Simulation summary

According to r2SCAN+rVV10, potassium lead tribromide (space group Cmcm) has a volume of 33.9 Å³/atom.